LaTi2Ni (No. 123) by PET-OMat-S (machine-learned potential) → energy of formation 0.0 eV/atom